Simulation summary

DD-PBE0 on HSE06 geometries predicts that a copper interstitial defect complexed with a substitutional gallium impurity at the aluminum site in corundum (Al2O3) (charge 0, spin 1/2, about C3 symmetry, nucleus: Al with 6 O at 1.84 to 1.99 Å, 3.35 Å from the atom with the most spin, mean of 3 alike) (remark: this charge is never the stable one; the sign means little, as η is near 1) has a ²⁷Al quadrupolar coupling constant of -2.61 MHz.

PBEsol on HSE06 geometries gives a substitutional germanium impurity at the aluminum site complexed with a substitutional boron impurity at the aluminum site in wurtzite AlN (space group P63mc, #186) (charge 0, spin 1/2, about C1 symmetry, nucleus: Al with 4 N at 1.85 to 1.90 Å, 3.24 Å from the atom with the most spin) (remark: this charge is never the stable one) a ²⁷Al quadrupolar coupling constant of 1.97 MHz and a net spin within the atom's Voronoi cell of 0.021 electrons.